Calculated properties

[r2SCAN meta-GGA] Ta2NbMo3 (space group No. 139), (001) in-plane biaxial strain of -0.75%: volume = 16.5 Å³/atom
[r²SCAN+rVV10] Ge3SSe3Te2 (space group No. 156), (0001) in-plane biaxial strain of -3.6%: density of states within about 0.2 eV of the Fermi level = 0.457 states/eV per atom
[BEEF-vdW] CsMnOsO6 (space group No. 162): net magnetic moment = 0.22 μB/atom
[HSE06+D3] As4Te5 (space group No. 11): theoretical band gap = 1.37 eV
[SevenNet-0 (machine-learned potential)] Lu2SnO (space group P4/nmm): formation energy = -1.87 eV/atom
[HSE06 hybrid DFT] CaAg2SnTe4 (space group No. 121): theoretical band gap = 1.42 eV
[PET-OMat-S (machine-learned potential)] Co4CuIn5 (space group No. 123): shear modulus (Hill average) = 38.43 GPa, Young's modulus (Hill average) = 103.0 GPa, elastic constant C11 = 134.6 GPa, elastic constant C12 = 93.88 GPa, elastic constant C13 = 94.37 GPa, elastic constant C33 = 131.8 GPa
[SOGGA] Sc4AsTe2Se (space group No. 139): volume = 22.1 Å³/atom
[PET-OMat-S (machine-learned potential)] Lu2IrCo (space group P4/mmm): bulk modulus = 122 GPa
[DFT (PBEsol)] Sn3SeTe2 (space group No. 15), (001) in-plane biaxial strain of -2.4%: volume = 28.9 Å³/atom
[r²SCAN+D3(BJ)] Hf3VSe8 (space group No. 166) (remark: doubtful): net magnetic moment = 0.10 μB/atom
[MGGAC] CaSnN2 (space group P4/nmm): onset of strong absorption (10 per μm) = 2.982 eV, reflectance at 589 nm = 19.30 %, refractive index at 589 nm = 2.561, extinction coefficient at 589 nm = 0.111, refractive index at 193 nm = 2.220, extinction coefficient at 193 nm = 1.380